OsAl (space group Pm-3m), I migration by the interstitial mechanism, at rest I takes a site of Al and pushes that atom out, under 1 bar of I2, as if the solution stayed dilute and no compound formed; PBEsol + harmonic transition-state theory on rescaled r²SCAN geometries and vibrations (remark: not checked against measurements; the lowest interstitial has a host atom off its site, which may take a high barrier to reach; the small cell strains the interstitial, raising its energy; the small cell strains the saddle, raising its energy; one saddle of the network is mostly a move of host atoms, with an assumed prefactor; reaching this path from the most stable site may cost more); log10 permeability in atoms/(m·s) at 100 °C -130.5; log10 permeability in atoms/(m·s) at 400 °C -64.8; log10 permeability in atoms/(m·s) at 800 °C -34.3
AlNTi2 (space group No. 194), migration of the oxygen interstitial, along the fastest axis, which lies in the (001) plane, O2 pressure of 1 bar, dilute-solution approximation, ignoring compound phases; r²SCAN+rVV10 + harmonic transition-state theory on rescaled r²SCAN geometries and vibrations (remark: not checked against measurements; one saddle of the network is mostly a move of host atoms, with an assumed prefactor; beyond the dilute limit, so only a formal value); log10 permeability in atoms/(m·s) at 100 °C 47.0; log10 permeability in atoms/(m·s) at 400 °C 34.0; log10 permeability in atoms/(m·s) at 800 °C 28.1
MoP (space group P-6m2), C migration by the interstitial mechanism, in the fastest direction, within the (001) plane, under 1 bar each of CH4 and H2, as if the solution stayed dilute and no compound formed; r²SCAN + harmonic transition-state theory (remark: not checked against measurements); log10 permeability in atoms/(m·s) at 100 °C -52.9; log10 permeability in atoms/(m·s) at 400 °C -17.0; log10 permeability in atoms/(m·s) at 800 °C -0.2
tungsten silicide (WSi2) (space group No. 139), migration of the nitrogen interstitial, fastest diffusion direction, in the (001) plane, p(NH3) = p(H2) = 1 bar, assuming a dilute solution and no compound formation; RPBE + harmonic transition-state theory on rescaled r²SCAN geometries and vibrations (remark: not checked against measurements); log10 permeability in atoms/(m·s) at 100 °C -38.9; log10 permeability in atoms/(m·s) at 400 °C -11.1; log10 permeability in atoms/(m·s) at 800 °C 1.8
Al3Ru2 (space group No. 139), migration of the phosphorus interstitial, fastest diffusion direction, in the (001) plane, p(PH3) = p(H2) = 1 bar, assuming a dilute solution and no compound formation; RPBE + harmonic transition-state theory on rescaled r²SCAN geometries and vibrations (remark: not checked against measurements); log10 permeability in atoms/(m·s) at 100 °C -26.4; log10 permeability in atoms/(m·s) at 400 °C -4.6; log10 permeability in atoms/(m·s) at 800 °C 5.6
Mo3Si (space group Pm-3n), Cl migration by the interstitial mechanism, under 1 bar of Cl2, as if the solution stayed dilute and no compound formed; PBEsol + harmonic transition-state theory on rescaled r²SCAN geometries and vibrations (remark: not checked against measurements; one hop wasn't confirmed by a DFT saddle, so a barrier may be higher); log10 permeability in atoms/(m·s) at 100 °C -82.4; log10 permeability in atoms/(m·s) at 400 °C -38.1; log10 permeability in atoms/(m·s) at 800 °C -17.5
TaN (space group P-62m), P migration by the interstitial mechanism, at rest P takes a site of N and pushes that atom out, in the fastest direction, along [001], under 1 bar of P2, as if the solution stayed dilute and no compound formed; r²SCAN + harmonic transition-state theory (remark: not checked against measurements; the small cell strains the interstitial, raising its energy; the small cell strains the saddle, raising its energy; one saddle of the network is mostly a move of host atoms, with an assumed prefactor; a lower path may have been missed); log10 permeability in atoms/(m·s) at 100 °C -100.0; log10 permeability in atoms/(m·s) at 400 °C -48.0; log10 permeability in atoms/(m·s) at 800 °C -23.8
molybdenum mononitride (MoN) (space group No. 62), migration of the fluorine interstitial, ∥ [010] (fastest axis), P_F2 = 1 bar, hypothetical dilute solid solution with no compound formed; PBEsol + harmonic transition-state theory on rescaled r²SCAN geometries and vibrations (remark: not checked against measurements; the defect's cell may have distorted, which slightly raises its energy; the small cell strains the saddle, raising its energy); log10 permeability in atoms/(m·s) at 100 °C -38.1; log10 permeability in atoms/(m·s) at 400 °C -13.3; log10 permeability in atoms/(m·s) at 800 °C -1.8